Simulation summary

| formula | system | method | remark | result |
|---|---|---|---|---|
| 4H-SiC(0001):OH, with a 1:1 ratio of OH to top-layer Si atoms | ordered monolayer of the silanetriol C4H12O3Si (O-H* + R-Si(OH)3 → O-Si(OH)2R* + H2O, R = butyl), molecules packed at 3.49 per nm², 2 to a cell | rev-vdW-DF2 | on the hexagonally stacked one of this polytype's two terraces; the silanes aren't cross-linked | number of gauche defects in the chains 0 per cell; mean molecule–substrate bond count 1 per molecule; average Si–O bond length (molecule–surface) 1.65 Å |
| hydroxylated α-Al2O3(0001) surface (15.3 bridging OH nm⁻²) | reaction O-H* + VOCl3 → O-VOCl2* + HCl (first ligand exchange), lateral cell area of 1.37 nm² | rev-vdW-DF2//r2SCAN+rVV10 | not checked against measurements | reaction energy after desorption of the gaseous product, relative to the separated reactants -0.30 eV; overall reaction energy at the best site found, separated reactants to separated products -0.84 eV; reaction energy from separated reactants to adsorbed products, before desorption -0.87 eV; energy of desorption of the gaseous product 0.57 eV |